DFT results

According to harmonic transition-state theory on rev-vdW-DF2, the reaction Mo((CH3)3CN)2(N(CH3)2)2* → Mo((CH3)3CN)2(N(CH3)2)* + N(CH3)2* on Mo(321) precovered with 1.8 (CH3)3CN per nm² (1.67 nm² cell) (remark: this method missed its lab check on clean surfaces' barriers; it may split as it lands; may be too fast, as any rise to the separated fragments isn't counted) has a log₁₀ of the forward rate constant k_f (s⁻¹) at 200 °C of 8.7, a log₁₀ of the forward rate constant k_f (s⁻¹) at 300 °C of 9.2 and a log₁₀ of the forward rate constant k_f (s⁻¹) at 400 °C of 9.6. At the harmonic transition-state theory on optB88-vdW//rev-vdW-DF2 level, CH3CH2I* dissociation to CH2CH2I* + H* on PF3/Rh(111) with 3.0 PF3 species/nm² (slab area 1.01 × 10⁻¹⁴ cm² per cell) (remark: the same calculation in rev-vdW-DF2 missed its lab check on clean surfaces' barriers; further bonds break past the saddle) shows a log₁₀ of the forward rate constant k_f (s⁻¹) at 200 °C of 3.0, a log₁₀ of the forward rate constant k_f (s⁻¹) at 300 °C of 4.6 and a log₁₀ of the forward rate constant k_f (s⁻¹) at 400 °C of 5.8. At the harmonic transition-state theory on rev-vdW-DF2 level, the reaction of adsorbed CH3CH2OH with adsorbed F to give adsorbed CH3CH2O and adsorbed HF on Ru(0001) pre-covered with 11.8 F atoms per nm² (slab area 1.02 × 10⁻¹⁴ cm² per cell) (remark: this method missed its lab check on clean surfaces' barriers) shows a log10 k_fwd (s⁻¹ per site, unit coverages) at 200 °C of 0.1, a log10 k_fwd (s⁻¹ per site, unit coverages) at 300 °C of 2.4 and a log10 k_fwd (s⁻¹ per site, unit coverages) at 400 °C of 4.0. At the harmonic transition-state theory on optB88-vdW//rev-vdW-DF2 level, the reaction CCCH(O)O* → HCOO* + C2* on Ir(100) (remark: the same calculation in rev-vdW-DF2 missed its lab check on barriers) shows a log₁₀ of the forward rate constant k_f (s⁻¹) at 200 °C of 10.6, a log₁₀ of the forward rate constant k_f (s⁻¹) at 300 °C of 11.2, a log₁₀ of the forward rate constant k_f (s⁻¹) at 400 °C of 11.6 and a common logarithm of the rate constant of the back reaction in s⁻¹ per site, at 300 °C and unit coverages of 2.2.